Simulation summary

SiH4 adsorbed on bare Rh(111), coverage 1.01 per nm², reacted: split into SiH (on Rh) and 3 × H (on Rh), 3 Si-H bonds opened
functional: rev-vdW-DF2
shortest bond from adsorbate Si to surface Rh: 2.29 Å

SiH₂CH₃ on Si-terminated RhSi(011) (MnP prototype, axes b < a < c)
functional: rev-vdW-DF2
shortest Si–Rh bond length between adsorbate and surface: 2.38 Å
shortest H–Rh bond length between adsorbate and surface: 1.79 Å
d_C–H of the adsorbed species: 1.10 Å
d_C–Si of the adsorbed species: 1.88 Å
max. Si-H bond length (adsorbate): 1.66 Å